DFT results

Q: What does r2SCAN+rVV10 give for the reaction O-AlCl2* + H2O + H2O → O-AlCl(OH)* + HCl + H2O (co-reactant's ligand exchange; following O-H* + AlCl3 → O-AlCl2* + HCl; the grafted Al is bonded to one O and one OH of the surface) on silanol-terminated SiO<sub>2</sub>(101) in the α-cristobalite structure, α<sub>OH</sub> = 4.9 OH/nm² (single silanols only) (A = 1.63 nm² per surface cell) (remark: the saddle covers only part of the step)?
A: The d(H–O) at the TS (bond formed) is 1.14 angstrom, the d(H–Cl) at the TS (bond formed) is 1.81 angstrom, the d(Al–O) at the TS (bond formed) is 1.76 angstrom, the TS bond length of the shorter of the two O–H bonds that are cleaved is 1.05 angstrom, the R(O-H) in the transition-state geometry, longer of the two bonds broken is 1.28 angstrom and the d(Al–Cl) at the TS (bond cleaved) is 3.51 angstrom.